* MgZr5In6 [P-1], neutral In interstitial, 24-atom cell, from the pure elements: DFT-PBEsol formation energy 2.38 eV
* PdK$_2$S$_2$ [Cmc2$_1$], V$_{\mathrm{S}}^{0}$ defect (site 1 of 2), pure-element reservoirs, 30-atom supercell: DFT-r2SCAN formation energy 2.77 eV
* CuNi$_2$PdSc$_4$ [R$\bar{3}$m], V$_{\mathrm{Pd}}^{0}$ defect, pure-element reservoirs, 32-atom supercell: r2SCAN+SOC formation energy 2.23 eV
* Al$_4$CdP$_4$Se [R3m], V$_{\mathrm{P}}^{0}$ defect (site 3 of 4), pure-element reservoirs, 40-atom supercell: DFT-HSE06 (remark: doubtful: it includes the strain energy of another functional's geometry) formation energy 4.50 eV
* InZn$_4$Ni$_5$ [P4/mmm], In$_{\mathrm{Ni}}^{0}$ defect (site 3 of 3), pure-element reservoirs, 40-atom supercell: DFT-PBEsol formation energy 1.45 eV
* AcScO3 [R-3c], neutral O vacancy, 40-atom cell, from the pure elements: DFT-r2SCAN formation energy 6.81 eV
* AgNi$_2$Te$_3$ [P$\bar{3}$m1], Ag$_{\mathrm{Ni}}^{0}$ defect (next to 6 Te), pure-element reservoirs, 36-atom supercell: DFT-HSE06 (remark: doubtful: it includes the strain energy of another functional's geometry) formation energy 0.71 eV
* BaAu2AlSn [P4/nmm], neutral Sn-on-Au antisite (4-fold site), 30-atom cell, from the pure elements: optB88-vdW (remark: doubtful: it includes the strain energy of another functional's geometry) formation energy 0.98 eV
* SnCuAu$_2$Te$_4$ [I$\bar{4}$2m], Au$_{\mathrm{Sn}}^{0}$ defect, pure-element reservoirs, 32-atom supercell: MACE-MPA-0 (machine-learned potential) formation energy 0.85 eV
* Pd$_2$MnO$_6$ [P$\bar{3}$1m], V$_{\mathrm{Pd}}^{0}$ defect, pure-element reservoirs, 27-atom supercell: DFT-PBEsol (remark: doubtful: it includes the strain energy of another functional's geometry) formation energy 3.63 eV
* OsRuSe$_4$ [P2/m], V$_{\mathrm{Os}}^{0}$ defect, pure-element reservoirs, 24-atom supercell: PET-OMat-S (machine-learned potential) formation energy 0.95 eV
* Al$_5$Ga$_3$Sb$_8$ [R3m], Sb$_{\mathrm{i}}^{0}$ defect, pure-element reservoirs, 48-atom supercell: DFT-HSE06 (remark: doubtful: it includes the strain energy of another functional's geometry) formation energy 3.40 eV
* Ta2TiC3 [Pmmm], neutral Ti-on-Ta antisite (site 2 of 3), 48-atom cell, from the pure elements: r2SCAN+SOC (remark: doubtful: it includes the strain energy of another functional's geometry) formation energy -0.62 eV
* AlCu$_2$Pt [I$\bar{4}$m2], Cu$_{\mathrm{Pt}}^{0}$ defect, pure-element reservoirs, 32-atom supercell: mBEEF (remark: doubtful: it includes the strain energy of another functional's geometry) formation energy 1.46 eV
* Pt$_3$ZrSe$_5$Te$_3$ [P3m1], V$_{\mathrm{Se}}^{0}$ defect (site 3 of 5), pure-element reservoirs, 36-atom supercell: DFT-HSE06 (remark: doubtful: it includes the strain energy of another functional's geometry) formation energy 1.81 eV
* ScGeSb$_3$Te$_7$ [P3m1], V$_{\mathrm{Te}}^{0}$ defect (site 7 of 7), pure-element reservoirs, 36-atom supercell: MACE-MPA-0 (machine-learned potential) (remark: doubtful: it includes the strain energy of another functional's geometry) formation energy 1.19 eV
* In$_7$P$_2$As$_4$Sb [P1], V$_{\mathrm{As}}^{0}$ defect (site 3 of 4), pure-element reservoirs, 42-atom supercell: MACE-MPA-0 (machine-learned potential) formation energy 2.04 eV
* Zn$_8$Sc$_3$Y [P3m1], V$_{\mathrm{Zn}}^{0}$ defect (site 4 of 4), pure-element reservoirs, 36-atom supercell: PET-OMat-S (machine-learned potential) formation energy 1.30 eV
* ZnHgTe$_2$ [P1], V$_{\mathrm{Te}}^{0}$ defect (site 1 of 6), pure-element reservoirs, 24-atom supercell: r2SCAN+D3(BJ)-ATM formation energy 1.85 eV
* Sr3Al11 [Immm], neutral Al vacancy (5-fold site), 42-atom cell, Al-rich: DFT-HSE06 (remark: doubtful: it includes the strain energy of another functional's geometry) formation energy 0.95 eV
* HfTaVC2 [R3m], neutral Ta-on-Hf antisite, 35-atom cell, from the pure elements: rMS-RPBEl (remark: doubtful: it includes the strain energy of another functional's geometry) formation energy 0.03 eV
* LaKSiSe$_4$ [P2$_1$], Se$_{\mathrm{Si}}^{0}$ defect, pure-element reservoirs, 28-atom supercell: vdW-DF-cx (remark: doubtful: it includes the strain energy of another functional's geometry) formation energy 2.96 eV
* BiRu$_2$O$_6$ [P$\bar{3}$1m], V$_{\mathrm{O}}^{0}$ defect, pure-element reservoirs, 27-atom supercell: DFT (LDA) (remark: doubtful: it includes the strain energy of another functional's geometry) formation energy 3.72 eV
* GaAgMg$_2$Ba [I4mm], Ga$_{\mathrm{Ag}}^{0}$ defect, pure-element reservoirs, 25-atom supercell: DFT-HSE06 (remark: doubtful: it includes the strain energy of another functional's geometry) formation energy -0.51 eV